Computed values

Ag6GeO4(SeO4) in I41/amd was studied in HSE, where its theoretical least direct gap equals 0.72 eV, its theoretical band gap with spin-orbit coupling equals 0.72 eV and its theoretical least direct gap with spin-orbit coupling equals 0.72 eV. Ba6IrIn2 intermetallic in P21/c, no. 14 was studied in r²SCAN, where its electrons per atom (filled shells, In 5p) equals 3.2 and its band centre from the Fermi level (filled shells, In 5p) equals -0.72 eV. Within r2SCAN+rVV10, Ba7Se5S in Cmcm is found to have a nearest neighbours (Ba–Se) of 3.18 Å and a nearest neighbours (Ba–S) of 3.29 Å. Within r2SCAN+U, CoO5S in C2/c, no. 15 is found to have a quadrupole coupling size (S) of 4.11 MHz and a highest NQR line (S) of 2.21 MHz. the strontium plutonium oxide Sr2PuO5 in C2/c, no. 15 was studied in r²SCAN, where its energy above hull equals 0.0 meV/atom, its cohesive energy equals 5.70 eV/atom, its density equals 6.49 g/cm³ and its formation energy with spin-orbit coupling equals -3.137 eV/atom. Within r²SCAN, the manganese sulfide Mn17S18 in R-3m, no. 166 is found to have a formation energy of -1.1 eV/atom. Within r²SCAN, Y3Co2Sn3 intermetallic in Cmcm, no. 63 is found to have an electrons per atom (filled shells, Sn 5p) of 3.1 and a band centre from the Fermi level (filled shells, Sn 5p) of -2.58 eV. the zinc nickel oxide ZnNi2O4 in Cm, no. 8 was studied in r2SCAN+U, where its hole mass (at 4° from the normal to the bc plane) equals 1.9 m_e, its hole mass (along b) equals 3.8 m_e and its hole mass (at 4° from c) equals 8.1 m_e. Within r²SCAN, RhPdAuBi intermetallic in F-43m, no. 216 is found to have a unscreened plasma energy of free electrons of 4.87 eV, a lowest plasmon of 16.97 eV, a plasmonic quality −ε1/ε2 at 633 nm of 0.15, a sunlight absorbed by an opaque piece of 40 %, a daylight through a 10 nm film of 26 % and a mean interband ε2 from 800 to 2500 nm of 34. ordered K1.5Li0.5USe3 in C2/m, no. 12 was studied in r2SCAN+rVV10, where its plasma frequency equals 0.37 eV, its rms Fermi velocity equals 1.02 ×10⁵ m/s, its resistivity times mean free path equals 395 ×10⁻¹⁶ Ω m², its lowest plasma frequency equals 0.06 eV, its highest plasma frequency equals 0.49 eV and its resistivity times mean free path along best axis equals 226 ×10⁻¹⁶ Ω m². Within r2SCAN+rVV10, Tl3NpSn2S6 in C2/m is found to have a volume of 26 Å³/atom. Within r²SCAN, Ag6AuZn2 intermetallic in C2/m, no. 12 is found to have a mean interband ε2 from 800 to 2500 nm of 30. Within r²SCAN, LaNiZnGa2 intermetallic in Imm2, no. 44 is found to have an elastic constant (C11) of 159 GPa, an elastic constant (C12) of 34.2 GPa, an elastic constant (C13) of 77.1 GPa, an elastic constant (C22) of 151 GPa, an elastic constant (C23) of 76.4 GPa and an elastic constant (C33) of 129 GPa. Within r²SCAN, Zn2Ir2RuMgY3 in Amm2, no. 38 is found to have a plasma frequency of 2.85 eV, a rms Fermi velocity of 4.13 ×10⁵ m/s, a resistivity times mean free path of 28.1 ×10⁻¹⁶ Ω m², a lowest plasma frequency of 2.46 eV, a highest plasma frequency of 3.27 eV and a resistivity times mean free path along best axis of 23.6 ×10⁻¹⁶ Ω m². Within r²SCAN, CsCd2 in Imma is found to have a states at the Fermi level of 0.67 per eV per atom. Within r²SCAN, the rhodium silver boride Rh2AgB in P-3m1, no. 164 is found to have a reflectance (450 nm) of 45 %, a reflectance (550 nm) of 53 %, a reflectance (633 nm) of 60 % and a reflectance (650 nm) of 61 %.